Calculated properties

HSE06 ΔSCF on r2SCAN+rVV10 geometries run on amorphous InGaZnO4 with 6.9 OH groups/nm², surface Ga atom (bonded to 3 O, and to N of the adsorbate; 1.4 Å below the adsorbate-free surface's top heavy atom) beside the adsorbed product of the step O-H* + O-Hf(NEtMe)3* → (O)2Hf(NEtMe)2* + HNEtMe (earlier: Hf(NEtMe)4 binds at O-H and loses NEtMe as HNEtMe), coverage 0.86 per nm² (remark: its lab check passed, but had no case like this; one small patch, and a learned potential made the glass; the surface is metastable, as it has a lower form; its calibration, in a metal, may not carry over; the product may have lower forms) finished: core-level Ga 2p3/2 binding energy (from the vacuum level of the adsorbate-free surface, calibrated to one measured line) = 1122.86 eV
B3LYP-D4/C-PCM run on third transition state in the aqueous cleavage of the In-O bond of In(OH)2(H2O)-OZn(OH)(H2O)2 (a cluster model of an oxide of In, Ga, Zn or Sn, such as IGZO or ITO) by H2O2 (keeping its O-O bond), 3 further explicit waters, etchant at 1 mol/L, a path on which the metal first binds the new group; at this point: In-O breaks finished: In-O distance (bond to the leaving group) = 3.074 Å, magnitude of the imaginary frequency = 93 cm-1